First-principles data

With r²SCAN, we obtain for BaAg₆O₄ [Pnna, no. 52] a mean net atomic charge of Ag from Bader analysis of 0.46 e, a mean net atomic charge of Ba from Bader analysis of 1.57 e and a mean net atomic charge of O from Bader analysis of -1.09 e.
With r²SCAN, we obtain for NbNiIn [I4mm, no. 107] a mean net atomic charge of Nb from Bader analysis of 0.75 e, a mean net atomic charge of Ni from Bader analysis of -0.66 e and a mean net atomic charge of In from Bader analysis of -0.09 e.
With r²SCAN, we obtain for NiIr₃Zn₄ [I4/mmm, no. 139] a mean net atomic charge of Ni from Bader analysis of 0.00 e, a mean net atomic charge of Ir from Bader analysis of -0.72 e and a mean net atomic charge of Zn from Bader analysis of 0.54 e.
Calculations on VSe₂O₆ [P4cc, no. 103] with r2SCAN+U yield a mean net atomic charge of V from Bader analysis of 2.19 e, a mean net atomic charge of Se from Bader analysis of 2.12 e and a mean net atomic charge of O from Bader analysis of -1.07 e.
Calculations on BaSn₆Bi₂ [C2/m, no. 12] with r2SCAN+rVV10 yield a mean net atomic charge of Ba from Bader analysis of 1.22 e, a mean net atomic charge of Sn from Bader analysis of -0.12 e and a mean net atomic charge of Bi from Bader analysis of -0.26 e.
Calculations on Pd₈AgGa₂ [C2/m, no. 12] with r²SCAN yield a mean net atomic charge of Pd from Bader analysis of -0.19 e, a mean net atomic charge of Ag from Bader analysis of 0.13 e and a mean net atomic charge of Ga from Bader analysis of 0.70 e.
With r2SCAN+rVV10, we obtain for C9H13N3O [P-1] a mean net atomic charge of C from Bader analysis of 0.23 e, a mean net atomic charge of H from Bader analysis of 0.17 e, a mean net atomic charge of O from Bader analysis of -1.28 e and a mean net atomic charge of N from Bader analysis of -1.00 e.
With r²SCAN, we obtain for Ca₂Ni₃Si₅ [Ibam, no. 72] a mean net atomic charge of Ca from Bader analysis of 1.35 e, a mean net atomic charge of Ni from Bader analysis of -0.73 e and a mean net atomic charge of Si from Bader analysis of -0.10 e.